At the DFT (r2SCAN) level, Ta2GaAl (Cmcm) shows a mean Bader charge on tantalum atoms of 0.41 e, a mean Bader charge on gallium atoms of -1.28 e and a mean Bader charge on aluminum atoms of 0.47 e. At the DFT (r2SCAN) level, Pt2Ag8Au (C2/m) shows a mean Bader charge on platinum atoms of -0.39 e, a mean Bader charge on silver atoms of 0.14 e and a mean Bader charge on gold atoms of -0.33 e. At the DFT (r2SCAN) level, BaCuRuF7 (Cc) shows a mean Bader charge on barium atoms of 1.78 e, a mean Bader charge on copper atoms of 1.37 e, a mean Bader charge on ruthenium atoms of 1.83 e and a mean Bader charge on fluorine atoms of -0.71 e. According to DFT (r2SCAN), MgRh3In3 (R-3m) has a mean Bader charge on magnesium atoms of 1.59 e, a mean Bader charge on rhodium atoms of -1.00 e and a mean Bader charge on indium atoms of 0.47 e. At the DFT (r2SCAN) level, MnPt3Al2 (Imma) shows a mean Bader charge on manganese atoms of 0.91 e, a mean Bader charge on platinum atoms of -1.73 e and a mean Bader charge on aluminum atoms of 2.14 e. At the DFT (r2SCAN) level, Ba2RhRuO6 (C2/m) shows a mean Bader charge on barium atoms of 1.60 e, a mean Bader charge on rhodium atoms of 1.47 e, a mean Bader charge on ruthenium atoms of 2.01 e and a mean Bader charge on oxygen atoms of -1.11 e. According to r²SCAN+rVV10, MgHg3Br8 (R-3m) has a mean Bader charge on magnesium atoms of 1.71 e, a mean Bader charge on mercury atoms of 0.77 e and a mean Bader charge on bromine atoms of -0.50 e. At the r²SCAN+rVV10 level, C8H6Br2O4 (P2_1/c) shows a mean Bader charge on carbon atoms of 0.52 e, a mean Bader charge on hydrogen atoms of 0.07 e, a mean Bader charge on oxygen atoms of -1.15 e and a mean Bader charge on bromine atoms of 0.00 e.